SCAN predicts that Mg6NiO8 in Fm-3m, #225 has an effective mass of electrons of 0.99 mₑ.